N12 run on AuCu2 in I4/mmm, (110) surface, 6.5 Å film finished: DOS near EF (about ±0.2 eV) = 0.250 states/eV per atom